With r2SCAN+rVV10//rev-vdW-DF2, we obtain for SiH3CH3* → SiH2CH3* + H* on NiSi(111) (Ni/Si-terminated) with 1.9 nm⁻² of preadsorbed N,N'-dimethylacetamidinate (1.54 nm² cell, Me-amd: N,N'-dimethylacetamidinate) (remark: the same calculation in rev-vdW-DF2 missed its lab check on clean surfaces' barriers; the search may have missed a lower arrangement of the layer; the clean surface's cell may differ in width; it binds differently on the clean surface) a ΔΔE_TS (covered − clean, each vs. gas phase) of 0.37 eV. Calculations on the complex formed by C on the O site and C on the O site in o-hafnium oxide (Pca21) (charge +4, at a 4-fold site of O, C1 symmetry) with HSE06 at r2SCAN's lattice yield a length of the defect's C-C bond of 1.345 angstrom. Calculations on an In atom (with a share of the trapped electrons; neighbours O at 2.11, 2.16, 2.23 and 2.54 Å; nearest metal In at 2.87 Å; 1.7 Å from the defect) at an O vacancy (charge 0; the missing O was bonded to 3 In; nearest metals In at 1.7 Å, In at 2.1 Å, In at 3.4 Å, In at 3.6 Å and In at 3.8 Å) in amorphous In-Zn oxide (In:Zn = 2:1) with DFT (r2SCAN) (remark: not checked against measurements; a learned potential made the glass; it may ionize in a larger cell; with the core hole its sign may differ) yield an initial-state In 1s core-level binding energy shift relative to the In average in the defect-free film of 0.20 eV and an In 1s BE shift (initial state only, same atom, defective minus pristine) of 0.05 eV. With PBEsol on HSE06 geometries, we obtain for the complex formed by C on the Al site and Ga on the Al site in sapphire (alumina) (charge +2, spin 1/2, about C1 symmetry, nucleus: Ga with 5 O at 1.81 to 2.12 Å, part of the defect, 4.26 Å from the atom with the most spin) (remark: the isotropic part lacks core polarization) a gallium-69 contact hyperfine constant of -7.32 MHz and a ⁶⁹Ga anisotropic hyperfine parameter b (A∥ = a + 2b) of 1.09 MHz. Calculations on perovskite BaTiO3 with 1 Ca for Ba and 1 Zr for Ti in 8 formula units (one quasi-random cell, stress-free, space group R3m, pseudocubic axes a ≤ b ≤ c, single domain at 0 K and fixed strain) with DFT (PBEsol) (remark: the same calculation in r2SCAN+rVV10 missed its lab check; the cell is polar, so this may be a frozen ferroelectric's response) yield an average total (electronic + ionic) dielectric constant of 58.4, an εs along a of 58.4, a static permittivity εb of 58.4 and a static k value in the c direction of 58.4. Calculations on rock salt GaN with Li on 2.08% of the cation sites and Ti on 4.17% of the cation sites (stress-free, one quasi-random Ga45Ti2LiN48 cell) with DFT (r2SCAN) (remark: not checked against measurements) yield a cell length a of 4.222 angstrom. With RPBE on r2SCAN geometries, we obtain for Os diffusion via vacancies in ditantalum nitride (P-31m) (on Ta's site, paired with a vacancy of Ta, rich limits set by the pure elements or spontaneous vacancies, ignoring other compounds) (remark: the same calculation in r2SCAN missed its lab check; diffusion in real samples may be far faster) an activation energy of diffusion with equilibrium vacancies, Ta-rich of 4.88 eV and an activation energy of diffusion with equilibrium vacancies, N-rich of 3.71 eV. Calculations on CH3C(O)CHCCCH(a) → CH2C(O)CHCCCH(a) + H(a) on the Rh(100) facet with harmonic transition-state theory on RPBE//rev-vdW-DF2 yield a log10 of the rate constant of the forward reaction in s⁻¹ at 200 °C of 7.8, a log10 of the rate constant of the forward reaction in s⁻¹ at 300 °C of 8.6, a log10 of the rate constant of the forward reaction in s⁻¹ at 400 °C of 9.2 and a log10 of the site-normalized backward rate constant in s⁻¹ at unit coverages, 300 °C of 7.9. With HSE06 on r2SCAN geometries, we obtain for an O atom (bonded to 3 Ga; 2.96 Å from the defect) at an O vacancy (charge +2; the missing O was bonded to 1 In and 2 Ga; nearest metals Ga at 2.2 Å, Ga at 2.4 Å, Ga at 2.8 Å, Ga at 2.8 Å and In at 2.9 Å) in a-InGaO (In:Ga = 1:5) (remark: such values missed their lab check; a learned potential made the glass) an electric quadrupole coupling constant C_Q of the O-17 nucleus of 4.39 MHz. Calculations on the reaction Ru(cyclo[CH2CHCHCHCHCH])(PhEt)* → Ru(PhEt)* + cyclo[CH2CHCHCHCHCH]* on Ru(0001) (PhEt: ethylbenzene) with r2SCAN+rVV10//rev-vdW-DF2 (remark: the same calculation in rev-vdW-DF2 missed its lab check; an adsorbate's ring lies on the surface, and has nearly left its metal; only an estimate, as no saddle converged) yield an Ea from the adsorbed reactant of 0.46 eV. With RPBE//r2SCAN+rVV10, we obtain for the reaction O-AlMeCl* + H2O → O-AlCl(OH)* + CH4 (co-reactant's ligand exchange; following O-H* + AlMe2Cl → O-AlMeCl* + CH4; the grafted Al is bonded to two O and one OH of the surface) on hydroxylated m-ZrO2(001) slab carrying 7.5 bridging OH groups per square nanometre (1.07 nm² cell) (remark: r2SCAN+rVV10 missed its lab check on barriers; a higher saddle may lie on the way; the barrier may be largely the molecule's release from another site) an energy barrier relative to the adsorbed reactants of 0.85 eV, a barrier height measured from the separated reactants of 0.53 eV and a reverse barrier from the adsorbed products of 1.87 eV. Calculations on gallium vacancy near the heterointerface of pseudomorphic Al0.25Ga0.75N grown on GaN(0001) (6.1 Å into the Al0.25Ga0.75N from interface 2, the N face, (000-1), of GaN against Al0.25Ga0.75N, at a site bonded to 4 N, Fermi level at the VBM of GaN, against α-Ga) with DFT (r2SCAN) (remark: one site in one model; not checked against measurements) yield an E_form(q = 0) of 7.44 eV, an E_form(q = -1) of 8.30 eV, an E_form(q = -2) of 9.52 eV and an E_form(q = -3) of 11.12 eV. Calculations on the band of the symmetric C-H stretch of CH2 bonded to C and Si (mixed with the symmetric C-H stretch of CH3 bonded to O; one mode per cell) at the reacting site after the step N-H* + Si(nPr)(OMe)3 → N-Si(nPr)(OMe)2* + MeOH on β-Si3N4(0001) with 6.0 NH2/nm² and 6.0 NH/nm² (1.5 nm² cell) with r2SCAN+rVV10 (remark: the product may have lower forms) yield a mean bond length ⟨r⟩ of the stretching bonds of 1.100 angstrom, a bond-parallel Cartesian force constant k∥ between the two bonded atoms of 28.4 eV/Å² and an assigned motion's contribution to the vibrational band of 73 %. With HSE06 ΔSCF on r2SCAN+rVV10 geometries, we obtain for a surface O atom (bonded to H and Ge, and to Mg of the adsorbate; 0.1 Å below the adsorbate-free surface's top heavy atom) beside the adsorbed product of the step O-H* + MgCp2 → O-Mg(C5H5)* + CpH on OH/H-terminated Ge(100)-(2×1) (one of each per dimer, all OH on the same side of the dimer row) (coverage 0.78 per nm²) (remark: its lab check passed, but had no case like this; the product may have lower forms) an O 1s binding energy (referenced to the vacuum level of the adsorbate-free surface, calibrated to one measured line) of 537.01 eV. With DFT (r2SCAN), we obtain for O interstitial migration in ditungsten carbide (P-31m) (remark: not checked against measurements) a classical (001) in-plane migration barrier (no ZPE) of 1.06 eV and an energy barrier to diffusion parallel to the (001) plane including zero-point vibrational energy of 1.02 eV. With PBEsol on rescaled r2SCAN geometries, we obtain for the Mg-C pair (Mg on Mo's site and interstitial C) in molybdenum (Im-3m) (108-site supercell) (remark: not checked against measurements; the interaction reaches far, so further shells and periodic images may matter) a binding energy of the lowest-energy configuration found (positive = attractive) of 0.232 eV.